{"compound": "intermetallic Mg₅Ag₄Ga", "space_group": "P4/mmm", "method": "DFT-r2SCAN", "average net Bader charge per Mg atom [e]": 1.55, "average net Bader charge per Ag atom [e]": -1.56, "average net Bader charge per Ga atom [e]": -1.52}